Calculated properties

| Crystal | Space group | Theory | Remark | Bulk modulus [GPa] |
|---|---|---|---|---|
| MgHf<sub>3</sub>N<sub>4</sub> | No. 221 | PET-OMat-S (machine-learned potential) | - | 240 |
| LiIrGe<sub>2</sub>O<sub>6</sub> | No. 146 | hybrid DFT (HSE06) | - | 194 |
| Cd2Hg2SeTe3 | P1 | PET-OMat-S (machine-learned potential) | - | 35 |
| ScGaGe | Cmcm | hybrid DFT (HSE06) | - | 87 |
| Pd2AuSn | P4/mmm | optB88-vdW | - | 138 |
| Ba<sub>2</sub>FeZnN | No. 123 | DFT (r2SCAN) | not the ground state; doubtful | 58 |
| C<sub>12</sub>H<sub>18</sub>Cd<sub>2</sub>Cl<sub>4</sub>N<sub>6</sub>Se<sub>2</sub> | No. 2 | HSE06+D3(BJ) | - | 13 |
| Sc<sub>3</sub>As<sub>2</sub>Se | No. 15 | MACE-MPA-0 (machine-learned potential) | - | 78 |